HSE predicts that monoclinic Li3Lu3Se5S (No. 8) has a cell volume per atom of 21.8 Å3/atom.